[r2SCAN+U] CoZn2Ac3O9 (space group P-3m1): site moments (Zn) = -0.11 μB, site moments (Co) = 1.14 μB
[r2SCAN+rVV10] Bi2AuY6 (space group P-62m): site moments (Au) = 0.07 μB, site moments (Bi) = -0.04 μB
[r2SCAN meta-GGA] Al16Pd7Sc6 (space group Fm-3m): site moments (Sc) = 0.28 μB
[r2SCAN+rVV10] Bi2CeTl3Se6 (space group C2/m): site moments (Ce) = 1.02 μB
[r2SCAN meta-GGA] NpLiCsO3 (space group Cmcm): site moments (Np) = 2.62 μB
[r2SCAN meta-GGA] Ba2CmReO6 (space group Fm-3m): site moments (Cm) = 6.23 μB, site moments (Re) = -0.87 μB
[r2SCAN+U] Fe2CoCeO6 (space group Pnn2): site moments (Ce) = 0.03 μB, site moments (Co) = 2.56 μB
[r2SCAN meta-GGA] IrMn3 (space group P4/mmm): site moments (Ir) = 0.14 μB
[r2SCAN meta-GGA] Na3BaO8 (space group I4/mmm): site moments (O) = 0.27 μB
[r2SCAN+rVV10] B2 USb: site moments (U) = 2.69 μB, site moments (Sb) = -0.23 μB; vs measured: USb (NaCl type, Fm-3m): ordered moment = 2.8 μB (for U)
[r2SCAN meta-GGA] Ga2Ni9Fe (space group P4/mmm): site moments (Fe) = 3.19 μB, site moments (Ga) = -0.03 μB
[r2SCAN meta-GGA] orthorhombic perovskite NbEuO3: site moments (Eu) = 6.71 μB, site moments (Nb) = -0.05 μB